Simulation summary

[RPBE on rescaled r²SCAN geometries] Al3Ir (P63/mmc), free-standing 0.46 nm thick (10-10) film, 4 atomic layers, both faces Al-terminated (remark: this method missed its lab check on elements' work functions; partly reconstructed from the ideal cut): work function Φ = 4.30 eV
[r²SCAN] cubic Al2Sc intermetallic (Fd-3m), isolated 1.69 nm thick (110) slab, 13-atomic-layer slab with two Al-terminated surfaces (remark: this method missed its lab check on elements' work functions): work function Φ = 4.41 eV
[RPBE//r²SCAN+rVV10] initially bare Si-Co-Si-trilayer-terminated CoSi2(111) after adsorption of 16.4 O per nm², 1.10 nm² surface cell (remark: a rebuilt layer, which a real surface needn't reach; the slab may be too thin): Φ = 5.14 eV, shift in work function (ΔΦ) caused by the surface modification = 0.09 eV
[r²SCAN] orthorhombic hafnium silicide HfSi2 (Cmcm), freestanding nanowire (growth direction [001], diameter 0.41 nm), 3 atoms per unit cell, composition HfSi2 (remark: this method missed its lab check on elements' work functions; magnetic here, unlike the bulk, perhaps spuriously): work function Φ = 4.26 eV
[r²SCAN on rescaled PBEsol geometries] cubic Co (Fm-3m), freestanding nanowire (growth direction [110], diameter 1.27 nm), periodic cell containing 30 atoms (remark: this method missed its lab check on elements' work functions): work function Φ = 4.55 eV
[rev-vdW-DF2] (110) facet of RuAl, Al/Ru-terminated, with adsorbed C2H5, surface cell area 1.01 nm²: eΦ at an adsorbate coverage of 1.0 per nm² = 4.29 eV, mean atoms-in-molecules (Bader) net charge per adsorbate at 1.0 per square nanometre = -0.36 e, eΦ at an adsorbate coverage of 2.0 per nm² = 3.76 eV, mean atoms-in-molecules (Bader) net charge per adsorbate at 2.0 per square nanometre = -0.41 e, eΦ at an adsorbate coverage of 3.0 per nm² = 3.36 eV, mean atoms-in-molecules (Bader) net charge per adsorbate at 3.0 per square nanometre = -0.42 e
[rev-vdW-DF2] atomic iodine adsorbed on ZrAl3(110) (D0_23 structure, Al termination), surface cell area 1.47 nm²: eΦ at an adsorbate coverage of 4.1 per nm² = 4.56 eV, mean atoms-in-molecules (Bader) net charge per adsorbate at 4.1 per square nanometre = -0.70 e, eΦ at an adsorbate coverage of 4.8 per nm² = 4.83 eV, mean atoms-in-molecules (Bader) net charge per adsorbate at 4.8 per square nanometre = -0.69 e, eΦ at an adsorbate coverage of 5.4 per nm² = 4.79 eV, mean atoms-in-molecules (Bader) net charge per adsorbate at 5.4 per square nanometre = -0.67 e
[PBEsol on rescaled r²SCAN geometries] PdSi (Pnma), free-standing 1.21 nm thick (010) film, 7 atomic layers (remark: this method missed its lab check on elements' work functions): work function Φ = 4.72 eV
[PBEsol on rescaled r²SCAN geometries] tetragonal Al3Ti intermetallic (I4/mmm), isolated 1.37 nm thick (112) slab, D022-type, 6 atomic planes (remark: this method missed its lab check on elements' work functions): work function Φ = 4.15 eV
[r²SCAN] cubic Cu (Fm-3m), isolated 1.07 nm thick (100) slab, 6 atomic layers thick, top surface covered by an ordered chlorine overlayer at 7.8 atoms nm⁻² (remark: this method missed its lab check on elements' work functions): average work function of the top and bottom surfaces = 4.93 eV
[RPBE//r²SCAN+rVV10] Au(111) surface carrying 3.4 adsorbed chlorine atoms per nm², with no termination before adsorption, 0.87 nm² surface cell (remark: r2SCAN+rVV10 missed its lab check on level shifts): Φ = 5.54 eV, shift in work function (ΔΦ) caused by the surface modification = 0.54 eV
[r²SCAN] cubic PtAl intermetallic (P2_13), isolated 3.9 nm thick (100) slab, 32 atomic planes, top and bottom Al/Pt-terminated and truncated 0.92 Å above the next Al/Pt plane (remark: this method missed its lab check on elements' work functions): work function Φ = 4.52 eV